Calculated properties

Formula	Case	Method	Remark	Stable charge across the gap of amorphous InGa3Zn2O8 [e]
near-interface oxygen vacancy in a-HfO₂/a-InGa₃Zn₂O₈	at a depth of 3.0 Å in amorphous HfO₂ from interface 2, 3-fold coordinated by Hf	HISS	one site in one model; shallow levels aren't counted; a lower structure may be missing	2
an O vacancy near the interface of amorphous Al2O3 on amorphous InGa3Zn2O8	5.2 Å into the amorphous Al2O3 from interface 1, at a site bonded to 4 Al	HISS	one site in one model; shallow levels aren't counted; a lower structure may be missing	2